4H-SiC, V_C–V_Si, 4H polytype, charge 0, spin 1, on the hexagonal site of Si and the quasi-cubic site of C, about Cs symmetry, nucleus: C with 4 Si at 1.88 to 1.91 Å, 2.97 Å from the atom with the most spin, mean of 2 alike | DD-PBE0 on HSE06 geometries (remark: the ground state is unsure) | A_iso(¹³C): 6.27 MHz | dipolar ¹³C hyperfine coupling constant T (A∥ = a_iso + 2T): 1.59 MHz | atomic spin population (Voronoi partitioning): 0.029 electrons
C (Fd-3m), interstitial C, charge -1, spin 1/2, about C2v symmetry, nucleus: C with 3 C at 1.30 to 1.41 Å, part of the defect and with the most spin | r2SCAN on HSE06 geometries (remark: in a test radical the isotropic part was over 25% off the all-electron value) | A_iso(¹³C): 132 MHz | dipolar ¹³C hyperfine coupling constant T (A∥ = a_iso + 2T): 80.7 MHz